Relaxed structures from a DFT study of RuCl3 adsorbed on Ru/Si-terminated CsCl-type RuSi(110) precovered with 14.4 Si per nm²

They can include metastable forms and reference structures, such as a clean host or a free molecule. Learned potentials proposed many of the starting structures, and made any amorphous part.

A slab (Cl3Ru33Si46), relaxed in rev-vdW-DF2 with the first 32 atoms held:
82
Lattice="10.1525 0 0 -3.3842 9.5719 0 0 0 25" pbc="T T F"
Ru 0.846 1.196 6
Si 3.384 1.196 6
Ru 5.922 1.196 6
Si 8.46 1.196 6
Si 0 3.59 6
Ru 2.538 3.59 6
Si 5.076 3.59 6
Ru 7.614 3.59 6
Ru -0.846 5.982 6
Si 1.692 5.982 6
Ru 4.23 5.982 6
Si 6.768 5.982 6
Si -1.692 8.375 6
Ru 0.846 8.375 6
Si 3.384 8.375 6
Ru 5.922 8.375 6
Si 0 0 8.072
Ru 2.538 0 8.072
Si 5.076 0 8.072
Ru 7.614 0 8.072
Ru -0.846 2.393 8.072
Si 1.692 2.393 8.072
Ru 4.23 2.393 8.072
Si 6.768 2.393 8.072
Si -1.692 4.786 8.072
Ru 0.846 4.786 8.072
Si 3.384 4.786 8.072
Ru 5.922 4.786 8.072
Ru -2.538 7.179 8.072
Si 0 7.179 8.072
Ru 2.538 7.179 8.072
Si 5.076 7.179 8.072
Ru 0.864 1.181 10.146
Si 3.415 1.196 10.107
Ru 5.918 1.219 10.116
Si 5.088 3.587 10.128
Ru 7.608 3.606 10.136
Ru 4.224 5.965 10.105
Si 6.766 6 10.129
Ru 0.85 8.364 10.096
Si 3.399 8.378 10.129
Ru 5.943 8.366 10.148
Si 8.499 1.213 10.177
Si -0.008 3.586 10.201
Ru 2.499 3.607 10.198
Ru -0.855 5.99 10.212
Si 1.681 5.974 10.161
Si -1.698 8.371 10.162
Ru 2.531 7.2 12.12
Si 1.727 9.556 12.111
Ru 4.208 9.561 12.148
Si 1.756 2.29 12.152
Si 6.838 2.344 12.185
Ru 4.275 2.415 12.235
Ru -0.84 2.458 12.186
Si 3.404 4.785 12.203
Ru 5.883 4.844 12.16
Si 8.405 4.795 12.205
Si 0.022 7.199 12.241
Si 5.048 7.172 12.156
Ru -0.791 9.558 12.151
Si -0.011 0.072 12.355
Ru 0.78 4.826 12.446
Ru 7.576 7.248 12.363
Si 3.949 0.618 14.244
Si 1.008 2.988 14.217
Si 5.736 3.412 14.203
Si 7.02 5.514 14.276
Si 3.753 7.402 14.332
Si -1.288 8.485 14.329
Si 6.354 0.021 14.353
Si 2.449 5.414 14.412
Si 6.15 7.703 14.457
Si 3.444 2.955 14.559
Si -1.011 4.497 14.613
Si 0.3 6.426 14.623
Si 0.105 0.333 15.06
Si 7.442 1.959 15.143
Ru -0.535 2.537 15.815
Cl 0.285 0.455 17.238
Cl 7.167 2.23 17.27
Cl 0.441 4.043 17.341

A slab (Cl3Ru33Si46), relaxed in rev-vdW-DF2 with the first 32 atoms held:
82
Lattice="10.1525 0 0 -3.3842 9.5719 0 0 0 25" pbc="T T F"
Ru 0.846 1.196 6
Si 3.384 1.196 6
Ru 5.922 1.196 6
Si 8.46 1.196 6
Si 0 3.59 6
Ru 2.538 3.59 6
Si 5.076 3.59 6
Ru 7.614 3.59 6
Ru -0.846 5.982 6
Si 1.692 5.982 6
Ru 4.23 5.982 6
Si 6.768 5.982 6
Si -1.692 8.375 6
Ru 0.846 8.375 6
Si 3.384 8.375 6
Ru 5.922 8.375 6
Si 0 0 8.072
Ru 2.538 0 8.072
Si 5.076 0 8.072
Ru 7.614 0 8.072
Ru -0.846 2.393 8.072
Si 1.692 2.393 8.072
Ru 4.23 2.393 8.072
Si 6.768 2.393 8.072
Si -1.692 4.786 8.072
Ru 0.846 4.786 8.072
Si 3.384 4.786 8.072
Ru 5.922 4.786 8.072
Ru -2.538 7.179 8.072
Si 0 7.179 8.072
Ru 2.538 7.179 8.072
Si 5.076 7.179 8.072
Ru 0.881 1.189 10.115
Si 3.429 1.238 10.143
Ru 5.925 1.193 10.136
Si 8.428 1.159 10.133
Ru 2.546 3.602 10.14
Ru 7.573 3.615 10.141
Si -1.67 8.413 10.123
Ru 0.838 8.361 10.116
Ru 5.922 8.381 10.12
Si 0.003 3.557 10.175
Si 5.095 3.623 10.152
Si 1.663 5.932 10.188
Ru -0.865 5.971 10.182
Ru 4.237 5.981 10.15
Si 6.781 6.024 10.184
Si 3.363 8.337 10.152
Ru 9.214 2.254 12.117
Si -0.075 7.213 12.132
Si 1.745 9.534 12.131
Si 0.028 0.06 12.172
Ru 2.656 0.113 12.204
Si 1.708 2.364 12.188
Ru 4.338 2.524 12.203
Si -1.614 4.599 12.169
Ru 2.404 7.059 12.194
Si 5.027 7.183 12.19
Ru -2.523 7.398 12.25
Ru 4.164 9.441 12.204
Si 6.796 2.4 12.281
Ru 0.799 4.621 12.273
Si 3.421 4.793 12.323
Ru 5.977 4.958 12.296
Si 7.595 5.773 14.005
Si 4.162 0.884 14.313
Si 0.916 6.723 14.341
Si 6.55 0.557 14.386
Si -0.164 1.411 14.362
Si 3.707 3.182 14.524
Si 1.321 3.254 14.503
Si 3.26 6.205 14.46
Si 4.548 8.222 14.503
Si 7.048 8.539 14.47
Si -0.671 8.576 14.458
Si 5.69 4.404 14.782
Si 7.952 2.343 15.128
Si -0.195 4.856 15.212
Ru 7.754 4.517 15.909
Cl 5.554 5.401 16.864
Cl 7.717 2.356 17.359
Cl -0.411 5.425 17.361

A slab (Cl3Ru33Si46), relaxed in rev-vdW-DF2 with the first 32 atoms held:
82
Lattice="10.1525 0 0 -3.3842 9.5719 0 0 0 25" pbc="T T F"
Ru 0.846 1.196 6
Si 3.384 1.196 6
Ru 5.922 1.196 6
Si 8.46 1.196 6
Si 0 3.59 6
Ru 2.538 3.59 6
Si 5.076 3.59 6
Ru 7.614 3.59 6
Ru -0.846 5.982 6
Si 1.692 5.982 6
Ru 4.23 5.982 6
Si 6.768 5.982 6
Si -1.692 8.375 6
Ru 0.846 8.375 6
Si 3.384 8.375 6
Ru 5.922 8.375 6
Si 0 0 8.072
Ru 2.538 0 8.072
Si 5.076 0 8.072
Ru 7.614 0 8.072
Ru -0.846 2.393 8.072
Si 1.692 2.393 8.072
Ru 4.23 2.393 8.072
Si 6.768 2.393 8.072
Si -1.692 4.786 8.072
Ru 0.846 4.786 8.072
Si 3.384 4.786 8.072
Ru 5.922 4.786 8.072
Ru -2.538 7.179 8.072
Si 0 7.179 8.072
Ru 2.538 7.179 8.072
Si 5.076 7.179 8.072
Si 3.386 1.208 10.119
Ru 5.948 1.182 10.079
Si 8.484 1.198 10.144
Si 5.062 3.584 10.123
Ru 7.638 3.588 10.126
Ru -0.86 5.988 10.134
Si 6.744 6 10.14
Si -1.728 8.39 10.134
Ru 0.861 8.357 10.123
Si 3.396 8.361 10.134
Ru 5.921 8.378 10.127
Ru 0.827 1.221 10.198
Si 0.01 3.588 10.219
Ru 2.521 3.598 10.192
Si 1.698 5.966 10.215
Ru 4.203 5.989 10.192
Si 5.089 0.004 12.068
Ru 4.305 2.334 12.137
Si 6.773 2.385 12.067
Si -1.704 4.828 12.13
Si -0.066 7.2 12.07
Ru 7.638 0.006 12.151
Ru 5.918 4.783 12.184
Ru 7.568 7.198 12.22
Ru -0.853 9.562 12.18
Si 0.014 0.002 12.291
Si 1.79 2.363 12.263
Si 3.434 4.709 12.296
Ru 0.798 4.858 12.274
Si 5.077 7.169 12.273
Ru 9.214 2.468 12.377
Ru 2.501 7.253 12.351
Si 3.901 0.575 14.22
Si 5.832 3.274 14.22
Si 0.861 6.646 14.176
Si 7.569 1.513 14.257
Si 7.133 5.385 14.266
Si -0.997 8.184 14.266
Si 2.723 9.034 14.264
Si -1.03 4.069 14.415
Si -0.313 0.936 14.546
Si 1.218 2.789 14.497
Si 2.948 5.091 14.603
Si 4.14 7.169 14.556
Si 6.768 7.748 14.57
Si 3.733 2.733 15.18
Ru 0.823 4.881 15.588
Cl -1.145 3.712 16.735
Cl 3.826 2.642 17.275
Cl 1.376 6.091 17.469

A slab (Cl3Ru33Si46), relaxed in rev-vdW-DF2 with the first 32 atoms held:
82
Lattice="10.1525 0 0 -3.3842 9.5719 0 0 0 25" pbc="T T F"
Ru 0.846 1.196 6
Si 3.384 1.196 6
Ru 5.922 1.196 6
Si 8.46 1.196 6
Si 0 3.59 6
Ru 2.538 3.59 6
Si 5.076 3.59 6
Ru 7.614 3.59 6
Ru -0.846 5.982 6
Si 1.692 5.982 6
Ru 4.23 5.982 6
Si 6.768 5.982 6
Si -1.692 8.375 6
Ru 0.846 8.375 6
Si 3.384 8.375 6
Ru 5.922 8.375 6
Si 0 0 8.072
Ru 2.538 0 8.072
Si 5.076 0 8.072
Ru 7.614 0 8.072
Ru -0.846 2.393 8.072
Si 1.692 2.393 8.072
Ru 4.23 2.393 8.072
Si 6.768 2.393 8.072
Si -1.692 4.786 8.072
Ru 0.846 4.786 8.072
Si 3.384 4.786 8.072
Ru 5.922 4.786 8.072
Ru -2.538 7.179 8.072
Si 0 7.179 8.072
Ru 2.538 7.179 8.072
Si 5.076 7.179 8.072
Ru 0.885 1.19 10.113
Si 3.43 1.239 10.142
Ru 5.929 1.187 10.136
Si 8.425 1.151 10.125
Ru 2.538 3.606 10.143
Si 5.093 3.619 10.137
Ru 7.565 3.616 10.132
Si -1.661 8.414 10.117
Ru 0.845 8.357 10.116
Ru 5.92 8.383 10.124
Si 0 3.555 10.17
Si 1.657 5.934 10.195
Ru -0.869 5.975 10.18
Ru 4.238 5.983 10.161
Si 6.779 6.022 10.186
Si 3.362 8.336 10.16
Ru 9.2 2.25 12.096
Si 1.749 9.53 12.141
Si 0.043 0.065 12.172
Ru 2.666 0.111 12.194
Si 1.714 2.357 12.213
Ru 4.345 2.531 12.186
Si 8.504 4.609 12.165
Ru 2.391 7.049 12.219
Si -0.057 7.212 12.157
Si 5.031 7.181 12.191
Ru -2.507 7.399 12.23
Ru 4.166 9.437 12.219
Si 6.793 2.389 12.287
Ru 0.75 4.608 12.268
Si 3.417 4.796 12.295
Ru 5.999 4.957 12.311
Si 7.483 5.865 14.015
Si 4.167 0.926 14.297
Si -0.261 1.421 14.347
Si 6.555 0.571 14.414
Si 0.963 6.819 14.438
Si 1.345 3.15 14.514
Si 3.735 3.258 14.479
Si 3.27 6.189 14.476
Si 4.544 8.217 14.51
Si -0.663 8.625 14.489
Si 7.057 8.559 14.478
Si -0.23 4.827 14.692
Si 5.803 4.301 14.878
Si 7.908 2.367 15.286
Ru 7.914 4.664 15.878
Cl 5.531 5.242 16.893
Cl -1.063 6.165 17.282
Cl 7.968 2.301 17.449

A slab (Ru32Si46), relaxed in rev-vdW-DF2 with the first 32 atoms held:
78
Lattice="10.1525 0 0 -3.3842 9.5719 0 0 0 25" pbc="T T F"
Ru 0.846 1.196 6
Si 3.384 1.196 6
Ru 5.922 1.196 6
Si 8.46 1.196 6
Si 0 3.59 6
Ru 2.538 3.59 6
Si 5.076 3.59 6
Ru 7.614 3.59 6
Ru -0.846 5.982 6
Si 1.692 5.982 6
Ru 4.23 5.982 6
Si 6.768 5.982 6
Si -1.692 8.375 6
Ru 0.846 8.375 6
Si 3.384 8.375 6
Ru 5.922 8.375 6
Si 0 0 8.072
Ru 2.538 0 8.072
Si 5.076 0 8.072
Ru 7.614 0 8.072
Ru -0.846 2.393 8.072
Si 1.692 2.393 8.072
Ru 4.23 2.393 8.072
Si 6.768 2.393 8.072
Si -1.692 4.786 8.072
Ru 0.846 4.786 8.072
Si 3.384 4.786 8.072
Ru 5.922 4.786 8.072
Ru -2.538 7.179 8.072
Si 0 7.179 8.072
Ru 2.538 7.179 8.072
Si 5.076 7.179 8.072
Ru 0.842 1.213 10.123
Si 8.439 1.186 10.149
Ru 7.6 3.591 10.148
Ru 4.236 5.968 10.148
Ru 0.866 8.342 10.106
Si -1.686 8.401 10.108
Ru 5.908 8.374 10.105
Si 3.411 1.226 10.151
Ru 5.912 1.2 10.15
Si 0 3.582 10.183
Ru 2.526 3.598 10.182
Si 5.092 3.594 10.182
Ru -0.845 5.954 10.171
Si 1.679 5.959 10.18
Si 6.77 5.999 10.151
Si 3.372 8.349 10.151
Si 0 0.013 12.133
Si -0.031 7.216 12.145
Ru -0.798 9.57 12.095
Si 1.706 2.348 12.218
Ru 9.258 2.32 12.184
Si 8.464 4.742 12.199
Si 3.413 4.791 12.229
Ru 5.98 4.863 12.24
Ru 2.481 7.103 12.213
Si 5.065 7.209 12.196
Ru -2.538 7.297 12.18
Si 1.722 9.538 12.165
Ru 4.191 9.503 12.19
Ru 4.266 2.427 12.264
Si 6.785 2.419 12.267
Ru 0.783 4.729 12.378
Si 7.396 5.825 14.205
Si 0.303 1.337 14.289
Si 6.806 0.793 14.438
Si 0.979 6.605 14.391
Si -2.855 8.427 14.419
Si -0.418 8.631 14.383
Si 4.447 0.913 14.476
Si 1.463 3.433 14.48
Si 3.37 6.613 14.489
Si 4.781 8.49 14.519
Si 8.45 2.52 14.598
Si 3.796 3.1 14.642
Si -0.571 4.754 14.627
Si 5.129 5.005 14.559
